DFT results

[r2SCAN+rVV10] amorphous phase of SrTiO3, reaction Sr-O + H2 → Sr-H + H-O of one molecule with one Sr-O bond, at one 2.55 Å bond picked for a low transition state, with the attacked Sr bonded to 8 O, and the leaving O to 2 Ti and 2 Sr at angles of 99°, 118° and 155° to the bond, at the transition state (remark: a learned potential made the glass; other bonds change too; reducing the cations instead may be far more favourable; the attacked bond doesn't fully break): Bader charge of the attacked Sr = 1.63 e, Bader charge of the leaving O = -1.28 e, Bader charge of the molecule's attacking H = -0.45 e, Bader charge of the transferred H = 0.35 e